Simulation summary

[rev-vdW-DF2] sublimation 1/2 Al2(NHtBu)2(NMe2)4(s) → AlC8H22N3(g), molecular crystal, space group P21/c, 2 formula units per primitive cell (remark: this method missed its lab check on differences between like compounds): change in zero-point vibrational energy (ZPVE) upon sublimation = -4.1 kJ/mol